- CsAgLaCl5 [C2/c]: r2SCAN+rVV10 volume 33.6 Å³ per atom
- In2 Ir1 Pt2 Sc5 [P4/mbm]: r2SCAN meta-GGA states at the Fermi level per eV per atom of its element (Sc 3d) 0.75, states at the Fermi level per eV per atom of its element (Ir 5d) 0.50, states at the Fermi level per eV per atom of its element (Pt 5d) 0.098, states at the Fermi level per eV per atom of its element (In 5s) 0.062, states at the Fermi level per eV per atom of its element (In 5p) 0.31
- Ba1 O3 Pd1 Sr1 [C2/m]: r2SCAN meta-GGA bulk modulus 102 GPa
- Br2 Nb1 Se2 [P-1]: r2SCAN+rVV10 electrons per atom (filled shells, Nb 4d) 4.0, electrons per atom (filled shells, Se 4p) 4.0, band centre from the valence band top (filled shells, Se 4p) -3.64 eV, electrons per atom (filled shells, Br 4p) 5.3, band centre from the valence band top (filled shells, Br 4p) -3.09 eV